Simulation summary

bare Co(0001), H2O adsorbed on a full inhibitor layer of butylphosphonic acid (bound by BuPO3H2 → PC4H10O3* + ½ H2; 5.4 per nm²), 1.47 nm² cell | optB88-vdW//r2SCAN+rVV10 (remark: r2SCAN+rVV10 missed its lab check on layers' densities and losses) | ΔE_ads for the molecularly adsorbed state (negative = stable) 0.00 eV
bare Cu(110), MoCl5 adsorbed on a full inhibitor layer of aniline (bound by aniline → C6H6N* + ½ H2; 3.7 per nm²), 1.08 nm² cell | r2SCAN+rVV10 (remark: not checked against measurements; it binds more strongly between the inhibitors; the adsorbed precursor is ionized, so this holds only at about one per cell) | ΔE_ads for the molecularly adsorbed state (negative = stable) -1.56 eV